Simulation summary

Q: What does r2SCAN, against HSE06's band edges give for interstitial As in Al7BN8 (space group Cm)?
A: The donor ionization energy is 2.25 eV, the acceptor level position above Ev is 3.29 eV and the deepest defect transition level, from the nearer of the VBM and CBM is 2.25 eV.

Q: What does r2SCAN, against HSE06's band edges give for the point defect Cl_i in anatase TiO2?
A: The donor ionization energy is 1.42 eV, the acceptor level position above Ev is 2.21 eV and the deepest defect transition level, from the nearer of the VBM and CBM is 1.70 eV.

Task: estimate the r2SCAN, against HSE06's band edges result for the point defect Ca_Y in YF3 (space group P-3c1).
Answer: donor ionization energy 9.58 eV

Task: estimate the r2SCAN, against HSE06's band edges result for the point defect Fe_i in InAl2P3 (space group Cc).
Answer: donor ionization energy 0.71 eV and deepest defect transition level, from the nearer of the VBM and CBM 0.71 eV

Q: What does r2SCAN, against HSE06's band edges give for the point defect C_i in Ga4SnO8 (space group C2/m)?
A: The donor ionization energy is 1.00 eV, the acceptor level position above Ev is 3.61 eV and the deepest defect transition level, from the nearer of the VBM and CBM is 1.91 eV.

Task: estimate the r2SCAN+rVV10, against HSE06's band edges result for the point defect N_i in Mg2CdSe3 (space group Cc).
Answer: donor ionization energy 1.79 eV, acceptor level position above Ev 2.09 eV and deepest defect transition level, from the nearer of the VBM and CBM 1.10 eV

Q: What does r2SCAN+rVV10, against HSE06's band edges give for the point defect Na_Cd in HgCd2Se3 (space group Cc)?
A: The donor ionization energy is 0.69 eV, the acceptor level position above Ev is 0.25 eV and the deepest defect transition level, from the nearer of the VBM and CBM is 0.25 eV.

Task: estimate the r2SCAN, against HSE06's band edges result for the point defect Te_Bi in Bi2(SeO3)2(SeO4) (space group C2/c).
Answer: donor ionization energy 2.82 eV, acceptor level position above Ev 2.17 eV and deepest defect transition level, from the nearer of the VBM and CBM 2.17 eV

Q: What does r2SCAN, against HSE06's band edges give for Mn on Mg's site in MgAl2SiN4 (space group Pmn21)?
A: The donor ionization energy is 4.00 eV, the acceptor level position above Ev is 5.52 eV and the deepest defect transition level, from the nearer of the VBM and CBM is 1.65 eV.

Task: estimate the r2SCAN+rVV10, against HSE06's band edges result for the point defect Bi_Te in Mg2TeSe (space group R3m).
Answer: donor ionization energy 2.00 eV, acceptor level position above Ev 1.52 eV, deepest defect transition level, from the nearer of the VBM and CBM 1.11 eV, peak emission energy Eem of the defect 1.09 eV and defect capture barrier Eb (classical) 0.69 eV

Q: What does r2SCAN, against HSE06's band edges give for the point defect V_O in orthorhombic perovskite CaHfO3?
A: The donor ionization energy is 1.62 eV and the deepest defect transition level, from the nearer of the VBM and CBM is 2.59 eV.

Q: What does r2SCAN, against HSE06's band edges give for the point defect Ge_Te in zinc-blende BeTe?
A: The donor ionization energy is 2.35 eV.

Task: estimate the r2SCAN, against HSE06's band edges result for the point defect Cu_Al in Al2CS (space group I-42d).
Answer: donor ionization energy 2.03 eV, acceptor level position above Ev 1.37 eV, deepest defect transition level, from the nearer of the VBM and CBM 1.15 eV, peak emission energy Eem of the defect 1.12 eV and defect capture barrier Eb (classical) 1.22 eV

Task: estimate the r2SCAN, against HSE06's band edges result for the point defect Mn_Ge in CaGeO3 wollastonite.
Answer: donor ionization energy 2.86 eV, acceptor level position above Ev 3.52 eV and deepest defect transition level, from the nearer of the VBM and CBM 2.56 eV

Task: estimate the r2SCAN, against HSE06's band edges result for the point defect F_i in Ga4SiO8 (space group C2/m).
Answer: donor ionization energy 3.75 eV, acceptor level position above Ev 1.47 eV and deepest defect transition level, from the nearer of the VBM and CBM 1.47 eV

Task: estimate the r2SCAN+rVV10, against HSE06's band edges result for the point defect As_O in BiCoC3O3 (space group I4_1/amd).
Answer: donor ionization energy 2.22 eV, acceptor level position above Ev 0.61 eV, deepest defect transition level, from the nearer of the VBM and CBM 0.61 eV, peak emission energy Eem of the defect 1.41 eV and defect capture barrier Eb (classical) 2.29 eV

Task: estimate the r2SCAN, against HSE06's band edges result for the point defect F_i in Ca2ZrO4 (space group Pbam).
Answer: donor ionization energy 4.16 eV, acceptor level position above Ev 1.30 eV and deepest defect transition level, from the nearer of the VBM and CBM 1.30 eV

Q: What does r2SCAN+rVV10, against HSE06's band edges give for the point defect Ni_i in MgCd4Se5 (space group I-4)?
A: The donor ionization energy is 0.27 eV and the deepest defect transition level, from the nearer of the VBM and CBM is 0.56 eV.

Task: estimate the r2SCAN, against HSE06's band edges result for the point defect Cu_Zn in HgZn3O4 (space group Pmn2_1).
Answer: donor ionization energy 0.41 eV and deepest defect transition level, from the nearer of the VBM and CBM 0.41 eV

Task: estimate the r2SCAN, against HSE06's band edges result for the point defect Ni_i in Y3Si6N11 (space group P4bm).
Answer: donor ionization energy 1.22 eV, acceptor level position above Ev 3.95 eV and deepest defect transition level, from the nearer of the VBM and CBM 1.23 eV

Q: What does r2SCAN, against HSE06's band edges give for interstitial Li in YBiO3 (space group R3c)?
A: The donor ionization energy is 1.10 eV, the acceptor level position above Ev is 3.21 eV and the deepest defect transition level, from the nearer of the VBM and CBM is 1.10 eV.

Q: What does r2SCAN, against HSE06's band edges give for interstitial Se in orthorhombic ZnGeN2 (space group Pna21)?
A: The donor ionization energy is 1.75 eV and the deepest defect transition level, from the nearer of the VBM and CBM is 1.50 eV.

Q: What does r2SCAN, against HSE06's band edges give for the point defect Ni_i in MgAl2GeN4 (space group I-42m)?
A: The donor ionization energy is 2.48 eV and the deepest defect transition level, from the nearer of the VBM and CBM is 2.23 eV.

Q: What does r2SCAN+rVV10, against HSE06's band edges give for the point defect P_S in Sb16Se21S3 (space group P-1)?
A: The donor ionization energy is 1.05 eV, the acceptor level position above Ev is 0.42 eV and the deepest defect transition level, from the nearer of the VBM and CBM is 0.42 eV.

Q: What does r2SCAN+rVV10, against HSE06's band edges give for the point defect Cu_Pb in Pb2Ti3O8 (space group C2/m)?
A: The donor ionization energy is 2.52 eV, the acceptor level position above Ev is 0.96 eV and the deepest defect transition level, from the nearer of the VBM and CBM is 0.96 eV.

Q: What does r2SCAN, against HSE06's band edges give for the point defect Cr_Hf in Hf(CN2)2 (space group Pbcn)?
A: The donor ionization energy is 3.79 eV, the acceptor level position above Ev is 0.92 eV, the deepest defect transition level, from the nearer of the VBM and CBM is 0.92 eV, the peak emission energy Eem of the defect is 2.41 eV and the defect capture barrier Eb (classical) is 2.79 eV.

Q: What does r2SCAN, against HSE06's band edges give for the point defect Br_i in Al2AsP (space group P-4m2)?
A: The donor ionization energy is 0.36 eV and the deepest defect transition level, from the nearer of the VBM and CBM is 0.36 eV.

Q: What does a hydrogen-like model (on r2SCAN+rVV10's band mass) give for the point defect Mg_i in Ga2BiP (space group I-42d) (remark: a hydrogen-like estimate)?
A: The donor ionization energy is 0.00 eV and the deepest defect transition level, from the nearer of the VBM and CBM is 0.01 eV.

Q: What does r2SCAN, against HSE06's band edges give for the point defect Cu_i in epsilon-Bi2O3?
A: The donor ionization energy is 0.51 eV, the acceptor level position above Ev is 2.76 eV and the deepest defect transition level, from the nearer of the VBM and CBM is 1.48 eV.

Q: What does a hydrogen-like model (on r2SCAN's band mass) give for interstitial Ca in skutterudite CoAs3 (space group Im-3) (remark: a hydrogen-like estimate)?
A: The donor ionization energy is 0.02 eV and the deepest defect transition level, from the nearer of the VBM and CBM is 0.09 eV.

Task: estimate the r2SCAN, against HSE06's band edges result for the point defect Na_i in BeGeN2 (space group Pna2_1).
Answer: donor ionization energy 0.85 eV, acceptor level position above Ev 4.18 eV and deepest defect transition level, from the nearer of the VBM and CBM 0.85 eV

Task: estimate the r2SCAN+rVV10, against HSE06's band edges result for the point defect F_i in Ga4SnSb2Te (space group I-42m).
Answer: donor ionization energy 0.64 eV, acceptor level position above Ev 0.15 eV and deepest defect transition level, from the nearer of the VBM and CBM 0.15 eV